Simulation summary

reaction Cu(Cp)* → Cu(cyclo[CCHCHCHCH])* + H* on Cu(111) / harmonic transition-state theory on optB88-vdW//rev-vdW-DF2 (remark: the same calculation in rev-vdW-DF2 missed its lab check on barriers; an adsorbate's ring lies on the surface, and has nearly left its metal) / log₁₀(k_−1/s⁻¹), reverse step, per site with θ = 1 for each reacting adsorbate, T = 300 °C: 6.2
one K atom on suspended single-layer 1H-MoSe$_2$ with a vacancy cluster of one Mo plus three nearest-neighbour Se atoms, cut from the top face, relaxed adsorption configuration, approached from below / r2SCAN+rVV10 / K Bader charge: 0.86 e / Hirshfeld spin moment of K: 0.03 μB / total spin moment of the cell: 1 μB / shortest K-Se distance: 3.40 angstrom / shortest K-Mo distance: 3.63 angstrom
molybdenite (moly disulfide) (P6$_3$/mmc), C$_{\mathrm{S}}$-W$_{\mathrm{Mo}}$, 2H polytype, at the measured lattice, charge 0, Cs symmetry, local vibrational mode: the 2nd highest of 3 / r²SCAN / Δω$_{harm}$ (¹²C→¹³C at defect C): -22.5 1/cm
outward diffusion of O at the Si-terminated Mo3Si(110) surface, the most weakly bound atom of an adsorbed layer of 10.3 O atoms/nm² (7 per cell), with the others left on the surface, from its most stable site up to 2.15 Å deep to that on the surface / rev-vdW-DF2 (remark: not checked against measurements; metastable, as a structure with another adatom moved lies over 1 eV lower; not the effective barrier, as the route passes a lower minimum that would trap the atom) / transition-state energy relative to the initial state, excluding zero-point energy: 0.02 eV
N on O's site near the interface of monoclinic HfO2(001) on amorphous SiO2, distance into monoclinic HfO$_2$ from interface 2: 0.5 Å, neighbours 2 Hf, 1 Si / HISS (remark: one site in one model; the same calculation in HSE06 missed its lab check) / defect level (0/-1) measured from the valence band edge of monoclinic HfO$_2$: 2.81 eV
Al$_3$Hf (I4/mmm), suspended 0.79 nm diameter [110]-oriented nanowire, D0₂₂ structure, 16 atoms per repeat, Al$_{12}$Hf$_4$ / RPBE on rescaled r2SCAN geometries (remark: not checked against measurements; run without spin, though it may be magnetic) / energy ΔE above the bulk crystalline phase (T = 0 K): 0.853 eV/atom / energy relative to bulk, normalised to the nominal surface area (T = 0 K): 1.55 J m⁻²
InAl$_7$N$_8$ (Cm), Ir$_{\mathrm{In}}$ defect, ordered phase of the alloy / DD-RSH-CAM (remark: spin-orbit coupling matters here, and is left out; less sure for a partly filled d or f shell) / (2+/1+) charge transition level above the VBM: 2.04 eV / (2+/1+) charge transition level below the CBM: 3.18 eV / (1+/0) charge transition level above the VBM: 2.72 eV / (1+/0) charge transition level below the CBM: 2.50 eV / (0/1-) charge transition level above the VBM: 3.39 eV / (0/1-) charge transition level below the CBM: 1.83 eV
an O vacancy in amorphous In-Ga-Zn oxide (In:Ga:Zn = 2:1:1), 171-atom sample no. 4 / r2SCAN + transition-state theory (remark: a learned potential made the glass; not checked against measurements; corrected for the glass's own relaxation) / log₁₀(D / cm² s⁻¹) at 100 °C for E$_F$ = E$_{CBM}$, including trapping at q = 0: -17.0 / log₁₀(D / cm² s⁻¹) at 200 °C for E$_F$ = E$_{CBM}$, including trapping at q = 0: -13.8 / log₁₀(D / cm² s⁻¹) at 300 °C for E$_F$ = E$_{CBM}$, including trapping at q = 0: -11.7 / log₁₀(D / cm² s⁻¹) at 400 °C for E$_F$ = E$_{CBM}$, including trapping at q = 0: -10.3
amorphous In-Ga mixed oxide with a molar In-to-Ga ratio of 1:5, O atom (neighbours Ga at 1.87 Å (which has 5 O), Ga at 1.97 Å (4 O), In at 2.03 Å (6 O); 3.56 Å from the defect) at an O vacancy (charge 0; the missing O was bonded to 4 Ga; nearest metals Ga at 1.9 Å, Ga at 1.9 Å, Ga at 2.4 Å, Ga at 2.8 Å and Ga at 3.1 Å) / r²SCAN (remark: such values missed their lab check; a learned potential made the glass; includes a lasting rearrangement of the glass) / ¹⁷O quadrupole coupling constant (C_Q): 4.61 MHz / EFG asymmetry parameter η: 0.52
α-PbO$_2$-phase TiO$_2$ with 1 La on the Ti sublattice and 1 Cl on the O sublattice per 16-f.u. supercell, relaxed to zero stress, lowest-energy configuration sampled / DFT-LDA (remark: the same calculation in r2SCAN+rVV10 missed its lab check; the rutile cell can't hold a distortion that may lower it; the α-PbO2-type cell is partly reconstructed; these methods wrongly put other TiO2 phases below rutile; the α-PbO2-type cell's phonons weren't tested) / total-energy difference (this phase minus rutile): -47.2 meV per formula unit
TiAlN$_2$ (I4$_1$/amd), one Br atom captured by the Al monovacancy / r²SCAN (remark: not checked against measurements; the small cell strains the interstitial, raising its energy; the lone vacancy reconstructs, with one Ti atom moved from its own site to a site of Al) / base-10 logarithm of the number of vacancies per host atom needed to bind half of the bromine atoms at 100 °C: -28.7 / base-10 logarithm of the number of vacancies per host atom needed to bind half of the bromine atoms at 400 °C: -15.8 / base-10 logarithm of the number of vacancies per host atom needed to bind half of the bromine atoms at 800 °C: -9.8
amorphous Ga-Zn mixed oxide with a molar Ga-to-Zn ratio of 1:1, O atom (bonded to 1 Ga and 2 Zn; 2.94 Å from the defect) at an O vacancy holding one H (charge -1; as H on metal; the missing O was bonded to 1 Ga and 2 Zn; nearest metals Ga at 1.7 Å, Zn at 2.0 Å, Zn at 2.3 Å, Zn at 2.8 Å and Ga at 3.6 Å) / r²SCAN (remark: not checked against measurements; a learned potential made the glass; it may ionize in a larger cell; metals trap two of the electrons; without the cell's charged background, about 0.2 eV higher per unit of positive charge; with the core hole its sign may differ) / ΔE$_B$(O 1s, initial state) with respect to the pristine-film O average: -0.38 eV / initial-state O 1s core-level binding energy shift relative to the same atom in the defect-free structure: -0.05 eV